According to r2SCAN+rVV10, wurtzite GaN co-doped with Li (16.7% of cation sites) and Ta (16.7% of cation sites) (unstressed single-domain crystal, disorder represented by a single Ga32Li8Ta8N48 quasirandom cell) has a clamped-ion elastic constant C33 of 397 GPa.